First-principles data

HSE06 hybrid DFT run on CaGaSiN3 [Cm] finished: calculated energy band gap = 4.78 eV